Computed values

Formula  Space group  Case  Method  Remark  Surface energy [J/m2]
bridgmanite (MgSiO<sub>3</sub>)  Pnma, no. 62  (100)-oriented surface, 4.9 Å thick film  PET-MAD-S 1.6 (machine-learned potential)  -  1.28
CaSrSi  Pnma, no. 62  (010)-oriented surface, 9.8 Å thick film  DFT (PBE)  doubtful: it includes the strain energy of another functional's geometry  0.83